First-principles data

Within HSE06 hybrid DFT, interstitial In near the interface of amorphous HfO2 on amorphous In3GaZn2O8 (5.3 Å into the amorphous HfO2 from interface 1, bonded to 6 O at charge +3, bonded to 1 Hf + 4 O at charge +1) (remark: one site in one model; a metastable level; includes a wider rearrangement of the stack; the defect moves or rebonds away from this site; not converged with the cell's size; this method missed its lab check; includes rebonding) is found to have an ε_vert(+1→+2) − E_VBM(a-In₃GaZn₂O₈) of 0.39 eV, a structural relaxation energy after vertical charging, q = +1 to q = +2 of 1.72 eV and a configuration coordinate displacement ΔQ for the +2/+1 transition of 25.2 amu^½ Å. O-site N near the a-Al₂O₃/a-In₃GaZn₂O₈ interface (0.2 Å into the amorphous Al2O3 from interface 1, at a site bonded to 3 Al) was studied in HSE06 hybrid DFT (remark: one site in one model; a metastable level; this method missed its lab check; includes rebonding), where its ε_vert(0→-1) − E_VBM(a-In₃GaZn₂O₈) equals 3.10 eV, its structural relaxation energy after vertical charging, q = 0 to q = -1 equals 1.70 eV and its configuration coordinate displacement ΔQ for the 0/-1 transition equals 6.5 amu^½ Å.